Simulation summary

At the optB88-vdW//r2SCAN+rVV10 level, the reaction AlMe3 → AlMe2* + Me* (AlMe3 = trimethylaluminium) on a-Al2O3 with an OH site density of 7.2 sites/nm² (1.11 nm² cell) (remark: not checked against measurements; one patch of a glass that a learned potential made; other bonds change too; the slab has a lower form) shows a reaction energy from the separated reactants to the adsorbed products, with the surface annealed of -1.90 eV. At the optB88-vdW//rev-vdW-DF2 level, splitting of chemisorbed SiBrCl2 into adsorbed SiBrCl and a chlorine adatom on Si-terminated WSi2(112) with the tetragonal structure (remark: not checked against measurements) shows a surface reaction energy ΔE, each adsorbate in its own cell of -0.36 eV.